{"formula": "rock-salt CaS", "sg": "Fm-3m", "case": "temperature: 300", "xc": "r²SCAN", "r2SCAN-BTE phonon thermal conductivity at 300 K, maximised over all directions [W/mK]": 27.10, "average LTC at 300 K excluding isotope scattering, from r2SCAN Boltzmann transport calculations [W/mK]": 29.31, "four-phonon scattering fraction for heat-carrying modes at 300 K from the Boltzmann transport equation with r2SCAN [%]": 17.0, "MFP below which phonons contribute 50% of κ_lat at 300 K (r²SCAN, BTE) [nm]": 42.1, "r2SCAN phonon thermal conductivity in the a direction at 300 K from Boltzmann transport theory [W/mK]": 27.10, "b-axis lattice thermal conductivity at 300 K from the Boltzmann transport equation with r2SCAN [W/mK]": 27.10}
{"formula": "MgHgZn2Se4", "sg": "I-42m", "xc": "r2SCAN+rVV10", "r2SCAN-BTE phonon thermal conductivity at 300 K, maximised over all directions [W/mK]": 2.58}
{"formula": "Ba4PdAs2", "sg": "I-42d", "case": "temperature: 300", "xc": "r2SCAN+rVV10", "r2SCAN-BTE phonon thermal conductivity at 300 K, maximised over all directions [W/mK]": 1.10, "average LTC at 300 K excluding isotope scattering, from r2SCAN Boltzmann transport calculations [W/mK]": 0.98, "four-phonon scattering fraction for heat-carrying modes at 300 K from the Boltzmann transport equation with r2SCAN [%]": 7.8, "MFP below which phonons contribute 50% of κ_lat at 300 K (r²SCAN, BTE) [nm]": 18.4, "r2SCAN phonon thermal conductivity in the a direction at 300 K from Boltzmann transport theory [W/mK]": 0.91, "b-axis lattice thermal conductivity at 300 K from the Boltzmann transport equation with r2SCAN [W/mK]": 0.91}
{"formula": "CuAsTeSe", "sg": "Pnma", "case": "temperature: 300", "xc": "r2SCAN+rVV10", "r2SCAN-BTE phonon thermal conductivity at 300 K, maximised over all directions [W/mK]": 2.75, "average LTC at 300 K excluding isotope scattering, from r2SCAN Boltzmann transport calculations [W/mK]": 1.98, "four-phonon scattering fraction for heat-carrying modes at 300 K from the Boltzmann transport equation with r2SCAN [%]": 10.7, "MFP below which phonons contribute 50% of κ_lat at 300 K (r²SCAN, BTE) [nm]": 31.7, "r2SCAN phonon thermal conductivity in the a direction at 300 K from Boltzmann transport theory [W/mK]": 2.30, "b-axis lattice thermal conductivity at 300 K from the Boltzmann transport equation with r2SCAN [W/mK]": 2.75}
{"formula": "MgSc2O4", "sg": "Fd-3m", "xc": "r²SCAN", "r2SCAN-BTE phonon thermal conductivity at 300 K, maximised over all directions [W/mK]": 23.13, "r2SCAN gain in phonon thermal conductivity at 300 K with all elements monoisotopic [%]": 0.8}
{"formula": "SrB2C8", "sg": "Ima2", "case": "temperature: 300", "xc": "r²SCAN", "r2SCAN-BTE phonon thermal conductivity at 300 K, maximised over all directions [W/mK]": 77.87, "average LTC at 300 K excluding isotope scattering, from r2SCAN Boltzmann transport calculations [W/mK]": 56.66, "four-phonon scattering fraction for heat-carrying modes at 300 K from the Boltzmann transport equation with r2SCAN [%]": 4.5, "MFP below which phonons contribute 50% of κ_lat at 300 K (r²SCAN, BTE) [nm]": 37.2, "r2SCAN phonon thermal conductivity in the a direction at 300 K from Boltzmann transport theory [W/mK]": 5.41, "b-axis lattice thermal conductivity at 300 K from the Boltzmann transport equation with r2SCAN [W/mK]": 58.58}
{"formula": "PdPt7S8", "sg": "P-4", "case": "temperature: 300", "xc": "r²SCAN", "r2SCAN-BTE phonon thermal conductivity at 300 K, maximised over all directions [W/mK]": 25.15, "average LTC at 300 K excluding isotope scattering, from r2SCAN Boltzmann transport calculations [W/mK]": 26.97, "four-phonon scattering fraction for heat-carrying modes at 300 K from the Boltzmann transport equation with r2SCAN [%]": 13.1, "MFP below which phonons contribute 50% of κ_lat at 300 K (r²SCAN, BTE) [nm]": 143.8, "r2SCAN phonon thermal conductivity in the a direction at 300 K from Boltzmann transport theory [W/mK]": 24.79, "b-axis lattice thermal conductivity at 300 K from the Boltzmann transport equation with r2SCAN [W/mK]": 24.79}
{"formula": "BeB2O4", "sg": "Cc", "xc": "r²SCAN", "r2SCAN-BTE phonon thermal conductivity at 300 K, maximised over all directions [W/mK]": 97.78, "κ_lat/α_linear (r2SCAN, 300 K) [MW/m]": 28.61}